Formula; Symmetry; Functional; Result; observed
Rb2KVS4; Pmmn, orthorhombic; r2SCAN+rVV10; "hole effective mass along the a axis 0.53 m_0; hole effective mass along [010] 2.9 m_0; m*h,∥c 12 m_0"; -
Ba3Cu2Sc2O5S2; I4/mmm, tetragonal; r2SCAN; hole eff. mass (ab plane) 0.90 m_0; -
KLuTe2; P63/mmc; r2SCAN+rVV10; "hole eff. mass (ab plane) 0.38 m_0; m*h,∥c 9.6 m_0"; -
C18H20O; P-1, triclinic; r2SCAN+rVV10; "valence-band hole effective mass at an angle of 8° to a 12 m_0; hole effective mass mh* at 20° from [010] 23 m_0; m* of holes at 17° from the normal to (001) 31 m_0"; -
K2Bi2Al2O7; P-3m1, trigonal; r2SCAN; hole eff. mass (ab plane) 1.5 m_0; -
C15H13MnN2O4; P-1, triclinic; r2SCAN+rVV10; "valence-band hole effective mass at an angle of 14° to a 8.2 m_0; m* of holes at 20° from the normal to (001) 20 m_0"; -
NaUO(PO4); C2/c, monoclinic; r2SCAN+U; hole effective mass along [010] 33 m_0; -
GaZrF5; C2/c, monoclinic; r2SCAN; "m* of holes at 8° from the normal to (001) 1.2 m_0; hole effective mass along [010] 2.4 m_0; valence-band hole effective mass at an angle of 8° to a 3.2 m_0"; -
Ba3ZnW2O9; C2, monoclinic; r2SCAN+U; "hole effective mass along [010] 2.7 m_0; effective mass of holes at an angle of 21° to [10−1] 4.8 m_0; effective mass of holes in the [101] direction 5.4 m_0"; -
CrSiTe3; R-3, rhombohedral; r2SCAN+rVV10; "hole eff. mass (ab plane) 0.40 m_0; m*h,∥c 12 m_0"; -
Cs2CdO2; C2/m, monoclinic; r2SCAN+rVV10; "valence-band hole effective mass at an angle of 13° to a 2.6 m_0; m* of holes at 13° from the normal to (001) 4.3 m_0; hole effective mass along [010] 20 m_0"; -
TlHgAlF6; Imma; r2SCAN; "hole effective mass along [010] 2.5 m_0; hole effective mass along the a axis 7.0 m_0; m*h,∥c 9.3 m_0"; -
C21H30AuF6Sb; R3, rhombohedral; r2SCAN+rVV10; "hole eff. mass (ab plane) 6.0 m_0; m*h,∥c 15 m_0"; -
Ag3Mn(IO3)6; P-1, triclinic; r2SCAN; "hole mass 22° off the (010) normal 7.1 m_0; effective mass of holes at an angle of 10° to [10−1] 11 m_0; effective mass of holes at an angle of 16° to [111] 17 m_0"; -
LaMo2O6; P2_1, monoclinic; r2SCAN+U; "hole effective mass along [010] 3.9 m_0; effective mass of holes in the [101] direction 4.8 m_0"; -
Cs2Cu2HgCl6; C2/m, monoclinic; r2SCAN+rVV10; "hole effective mass along [010] 1.0 m_0; hole mass 16° off the c-axis 3.6 m_0; mh* (16° from a*) 17 m_0"; -
Yb(SeO3)Cl; Pnma, orthorhombic; r2SCAN; "hole effective mass along the a axis 3.4 m_0; m*h,∥c 4.6 m_0; hole effective mass along [010] 9.4 m_0"; -
Cs2K3TlBr6; C2/m, monoclinic; r2SCAN+rVV10; "effective mass of holes at an angle of 18° to [10−1] 2.5 m_0; effective mass of holes at an angle of 23° to [101] 4.4 m_0; hole effective mass along [010] 6.7 m_0"; -
Sr2FeO3; Immm; r2SCAN+U; "hole effective mass along [010] 0.67 m_0; m*h,∥c 6.0 m_0"; -
Sc2CrTeO8; Cmmm, orthorhombic; r2SCAN; hole effective mass along the a axis 4.8 m_0; -
SnS; P2_12_12_1, orthorhombic; r2SCAN+rVV10; "m*h,∥c 0.44 m_0; hole effective mass along the a axis 1.0 m_0; hole effective mass along [010] 1.3 m_0"; SnS (orthorhombic, Pnma): hole mass 0.95 m_e (density-of-states), hole mass 0.2 m_e (single crystal, in the basal plane, infrared free-carrier reflection)
AcPtI; P-3m1, trigonal; r2SCAN+rVV10; "hole eff. mass (ab plane) 1.0 m_0; m*h,∥c 6.7 m_0"; -
C11H14N2O; C2/c, monoclinic; r2SCAN+rVV10; m*h,∥c 4.7 m_0; -
C16H20Mo6N6O22Zn; P-1, triclinic; r2SCAN+rVV10; valence-band hole effective mass at an angle of 4° to a 10 m_0; -
Ca2AlTiO5; Cc, monoclinic; r2SCAN+U; "m*h,∥c 4.6 m_0; hole effective mass along [010] 7.4 m_0"; -
zircon-type SmVO4; -; r2SCAN; "hole eff. mass (ab plane) 3.6 m_0; m*h,∥c 7.2 m_0"; -
Mg6CoVO8; P4/mmm, tetragonal; r2SCAN+U; hole eff. mass (ab plane) 2.7 m_0; -
PbAmI4; C2/m; r2SCAN+rVV10; "hole effective mass along [010] 1.0 m_0; effective mass of holes at an angle of 29° to [101] 17 m_0"; -
Ba4SbAsO; I4mm, tetragonal; r2SCAN+rVV10; "hole eff. mass (ab plane) 0.28 m_0; m*h,∥c 1.6 m_0"; -
Ca2GaGeN; P2_1/m, monoclinic; r2SCAN; "hole effective mass along [010] 0.082 m_0; hole mass 3° off the c-axis 0.96 m_0; mh* (3° from a*) 1.4 m_0"; -
Tl4NpSe4; C2/m, monoclinic; r2SCAN+rVV10; "valence-band hole effective mass at an angle of 12° to a 0.46 m_0; hole effective mass along [010] 0.58 m_0; m* of holes at 12° from the normal to (001) 2.1 m_0"; -
Li2Ca2P6O18·8H2O; P-1; r2SCAN; hole mass 18° off the (010) normal 16 m_0; -